First-principles data

r²SCAN predicts that Sr3ZrRuO7 (I4mm) (P = 4 GPa) has a volume change of -2.704 %.
GGA-PBEsol predicts that tetragonal LiInO2 (P = 20 GPa) has a volume change of -13.49 %.
r²SCAN predicts that Ga4Cl7 (R-3m) (P = 6 GPa) has a volume change of -19.28 %.
GGA-PBEsol gives Na2Ba2H3F3 (P-4m2) (P = 12 GPa) a volume change of -16.49 %.
GGA-PBE gives AgInTe2 (P-4m2) (at 0.5 GPa) a volume change of -1.274 %.
GGA-PBE predicts that PbSb2O6 (R-3m) (at 4.5 GPa) has a volume change of -3.495 %.
PBE+D3(BJ) predicts that Cu2SbBr (P3m1) (P = 2 GPa) has a volume change of -4.819 %.
GGA-PBEsol predicts that Ni5Cu3Al4 (P3m1) (P = 5 GPa) has a volume change of -2.686 %.